With BEEF-vdW, we obtain for a Mg_Ca center in tetragonal Pd6NbCa (space group P4/mmm) (on 1 of 4 sublattice sites) a density of states within about 0.4 eV of the Fermi level of 0.419 states/eV per atom.
Calculations on the (10-10) facet of trigonal MnBa3Sb2O6 (space group P-3m1) (thickness t = 5.0 Å) with DFT (PBEsol) yield a net magnetic moment of 0.27 μB per atom.
Calculations on a neutral Kr interstitial in Au3Ag12In (space group P4/mmm) (32-atom cell) with r²SCAN+rVV10 yield a density of states within about 0.4 eV of the Fermi level of 0.249 states/eV per atom.
Calculations on the (11-20) facet of rhombohedral Li2KAsBr6 (space group R-3) (thickness t = 6.7 Å) with DFT (PBEsol) yield a surface energy of 0.13 J/m².
With HSE06 hybrid DFT, we obtain for the (010) facet of monoclinic NiPt3W (space group C2/c) (thickness t = 13.7 Å) a work function of 5.26 eV.
Calculations on orthorhombic ZnLaSi (space group Cmcm) with HSE06 hybrid DFT yield a volume of 22.6 Å³ per atom.
Calculations on TiTa2Se4 (space group C2/m) with DFT (PBEsol) yield a density of states within about 0.2 eV of the Fermi level of 0.538 states/eV per atom, a spin polarisation near the Fermi level of 13.80 %, a shear modulus (Hill average) of 56.08 GPa, a Young's modulus (Hill average) of 141.1 GPa, a largest spin moment on one atom of 0.755 μB and a Poisson's ratio (Hill average) of 0.258.
With DFT (PBEsol), we obtain for P substituting for S (site 5 of 7) in Cd5Zn3S7Se (space group P3m1) (1 in 21) (remark: doubtful) a net spin moment of the cell of 0.389 μB and a largest spin moment on one atom of 0.073 μB.
With DFT-LDA, we obtain for the (001) facet of tetragonal Y5AsSb4 (space group I4/mmm) (thickness t = 15.1 Å) (remark: doubtful: it includes the strain energy of another functional's geometry) a surface energy of 0.76 J/m².
As measured, GeO2 (rutile, P42/mnm) has an optical gap of 5.35 eV (direct-allowed transition). With DD-r²SCANH, we obtain for monoclinic germanium dioxide (space group C2/m) a calculated band gap of 5.31 eV.
With r²SCAN+rVV10, we obtain for the (100) surface of BeZn3S4 (space group I-42m) (10.5 Å film) an electron affinity of 4.98 eV.
Calculations on an As_Ge center (next to 2 Ir and 2 Ni) in orthorhombic IrNi3La2Ge4 (space group Cmm2) (on 1 of 12 sublattice sites) with r²SCAN+SOC (remark: doubtful: it includes the strain energy of another functional's geometry) yield a substitution energy of -0.28 eV.
Calculations on Pd substituting for Pt in Pt2NiCu3 (space group C2/m) (1 in 12) with WC yield a density of states within about 0.4 eV of the Fermi level of 0.725 states/eV per atom.
With vdW-DF-C09, we obtain for an isolated sheet of hexagonal Pb2KC2O6F (space group P63/mmc) (1-layer slab) a mean electron effective mass of 1.91 electron masses.
Calculations on a S_O center (site 2 of 3) in monoclinic lead titanate (space group C2/c) (on 1 of 24 sublattice sites) with HSE06 hybrid DFT yield a calculated widest gap near the Fermi level of 3.803 eV and a calculated gap between filled and empty levels of 3.803 eV.
With r²SCAN+rVV10, we obtain for the (001) facet of monoclinic Cu5Ni6Ta (space group P2/m) (thickness t = 12.2 Å) a surface energy of 2.16 J/m².